Calculated properties

Task: estimate the rev-vdW-DF2 result for the band of the O-H stretch of OH bonded to Si (the higher in wavenumber of 2 such; one mode per cell) at the reacting site after the step O-H* + SiH2I2 → O-SiH2I* + HI on (101) surface of α-cristobalite SiO2 with 4.9 Q³ silanols/nm² (1.6 nm² per periodic cell) (remark: the product may have lower forms).
Answer: mean length of the bonds involved in the stretch 0.971 angstrom

Task: estimate the PBEsol result for the band of the symmetric C-H stretch of CH3 bonded to Si (3 modes per cell) at the reacting site after the step Si-H* + SiMe3Cl → Si-SiMe3* + HCl on H-terminated Si(100)-(2×1) (one H per dimer atom) (1.2 nm² per periodic cell) (remark: the product may have lower forms).
Answer: mean length of the bonds involved in the stretch 1.104 angstrom

Task: estimate the r2SCAN+rVV10 result for the band of the antisymmetric C-H stretch of CH3 bonded to N (the higher in wavenumber of 2 such; 3 modes per cell) at the reacting site after the step N-H* + SiMe2(NMe2)2 → N-SiMe(NMe2)2* + CH4 on β-Si3N4(0001) with 6.0 NH2 and 6.0 NH per nm² (1.5 nm² cell) (remark: the product may have lower forms).
Answer: mean length of the bonds involved in the stretch 1.092 angstrom and interatomic force constant along the bond axis, from the Cartesian Hessian 29.9 eV/Å²

Q: What does PBEsol give for the band of the Mo-O stretch of O bonded to Hf and Mo (the lower in wavenumber of 2 such; one mode per cell) at the reacting site after the step MoO2Cl2 → MoO2Cl* + Cl* on bare monoclinic HfO2(-111) (1.3 nm² cell) (remark: the product may have lower forms)?
A: The mean length of the bonds involved in the stretch is 1.763 angstrom.